r²SCAN+rVV10 run on α-cristobalite SiO₂(101) with a single-silanol density of 4.9 nm⁻², band of the bend of OH bonded to Si (mixed with the Si-O stretch of OH bonded to Si; motion of the slab's own bonds; the lower in wavenumber of 2 such; one mode per cell) at the reacting site after the step O-H* + Hf(MeCp)2Me(OMe) → O-Hf(MeCp)Me(OMe)* + MeCpH, cell area 1.6 nm² (remark: the product may have lower forms) finished: participation of the named motion in the band = 49 %